When the (010) surface of orthorhombic CaNbBi2O8 (Cmmm) (film 7.1 angstroms in thickness) is calculated with DFT (PBEsol), the surface energy is 0.48 J m-2.
When In substituting for Sn in Ca2Pd4SnSi3 (P-4m2) (1 in 4) is calculated with DFT (PBEsol), the substitutional energy is 0.18 eV.
When a neutral Se vacancy (V(Se)) in monoclinic Ta2InSe2S2 (Cm) (35 atoms per supercell) is calculated with DFT (r2SCAN), the average outward displacement of the defect's nearest neighbors is -0.055 Å and the max. displacement of host atoms is 0.315 Å.
We ran DFT (PBEsol) on Co-site Ag (Ag(Co)) in L10 CoPt (site fraction 1/16) and found that its unit-cell edge length a is 2.667 Å, its c lattice constant is 3.697 Å, its average distance from the dopant site to its 12 nearest neighbors is 2.715 Å and its relative change in volume per atom is 1.477 %.
We ran r2SCAN+SOC on a neutral Li interstitial in Al3N2As (P3m1) (36-atom cell, from the pure elements) (remark: doubtful: it includes the strain energy of another functional's geometry) and found that its E_f is 0.37 eV.
When the (001) surface of monoclinic InGaTe3 (P21/c) (film 22.1 angstroms in thickness) is calculated with MACE-MPA-0 (machine-learned potential), the surface energy is 0.22 J m-2.
When rhombohedral Zr3C2 (R-3m) is calculated with DFT (r2SCAN), the cell volume per atom is 15.7 A^3/atom.
When a (10-10)-oriented slab of GdPt2In (t ≈ 8 Å, outermost Gd atoms replaced with Dy) is calculated with DFT (PBEsol), the work function φ is 3.88 eV.
When monoclinic TaRh2 (C2/m) is calculated with hybrid DFT (HSE06), the calculated VBM–CBM gap is 0.00 eV.
When the (001) surface of FeB-type HfSi (Pnma) (10.4 Å film) is calculated with optB86b-vdW (remark: doubtful: it includes the strain energy of another functional's geometry), the surface energy is 2.62 J m-2.
We ran DFT (PBEsol) on the (101) surface of tetragonal RhCo4 (I4/mmm) (film 10.1 angstroms in thickness) and found that its mean density of states in a window of roughly ±0.2 eV centred on EF is 1.371 states/eV per atom, its electron spin polarization in an energy window around EF is -47.57 % and its maximum atom-resolved spin moment is 1.891 Bohr magnetons.
When a neutral Ti-on-Co antisite in Ti7Co3 (P63mc) (40-atom cell) is calculated with hybrid DFT (HSE06), the mean density of states in a window of roughly ±0.4 eV centred on EF is 0.740 states/eV per atom.
When rhombohedral SnHgS2 (R-3m) is calculated with rMS-RPBEl (remark: doubtful: it includes the strain energy of another functional's geometry), the ΔEf is -0.21 eV/atom.
We ran DFT (PBEsol) on trigonal CdHg3Zn2S6 (P3m1) and found that its bulk modulus K is 64 GPa.
We ran hybrid DFT (HSE06) on trigonal RbFeO6I (P312) and found that its calculated maximum gap around the Fermi energy is 3.107 eV, its calculated energy separation between the highest filled and lowest empty states is 3.107 eV and its maximum atom-resolved spin moment is 1.883 Bohr magnetons.
When a neutral Mg vacancy (V(Mg)) (site 1 of 3) in monoclinic Mg5NiO6 (C2/m) (supercell size: 36 atoms, reference: pure elements) is calculated with r2SCAN+rVV10 (remark: doubtful: it includes the strain energy of another functional's geometry), the E_f is 6.75 eV.
When a neutral Mg vacancy (V(Mg)) (site 2 of 2) in monoclinic ordered Mg0.25Zn0.75S0.875Se0.125 (Cm) (32 atoms per supercell) is calculated with DFT (r2SCAN) (remark: doubtful: the moment doesn't fit the electron count, so bands are partly filled on this k-mesh), the total spin magnetic moment of the cell is 1.853 Bohr magnetons and the maximum atom-resolved spin moment is 0.388 Bohr magnetons.
When rhombohedral BiAsSe3 (R3m) is calculated with optB88-vdW, the ΔEf is -0.23 eV/atom.
When CaSnO3 (Cmcm) is calculated with DFT (r2SCAN) (remark: doubtful), the orientationally averaged effective hole mass (harmonic average) is 1.368 m₀.
When trigonal Y3Sc3RuBi2 (P31m) is calculated with hybrid DFT (HSE06), the mean density of states in a window of roughly ±0.4 eV centred on EF is 0.673 states/eV per atom.
When N-site C (C(N)) (site 2 of 8) in trigonal ordered Hf0.375Zr0.5Ti0.125N (P3m1) (C doping level: 12.5%) is calculated with LDA (VWN), the mean density of states in a window of roughly ±0.4 eV centred on EF is 0.266 states/eV per atom.
We ran DFT (r2SCAN) on the (100) surface of tetragonal ScHfIr2 (I4/mmm) (film 6.6 angstroms in thickness) and found that its mean density of states in a window of roughly ±0.2 eV centred on EF is 0.576 states/eV per atom.
When a neutral Sb vacancy (site 1 of 2) in Sr2Sb2O7 (Imma) (44-atom cell) is calculated with r2SCAN+D4, the total spin magnetic moment of the cell is 5 Bohr magnetons and the maximum atom-resolved spin moment is 0.934 Bohr magnetons.
When the (11-20) surface of BaIr (R-3m) (8.7 Å film) is calculated with DFT (r2SCAN) (remark: doubtful), the surface energy is 0.70 J m-2.